First-principles data

* GeSi5P2N6 (space group Pm): DFT (PBE) average distance from N to its 3 nearest neighbors 1.778 Å, average distance from P to its 3 nearest neighbors 2.235 Å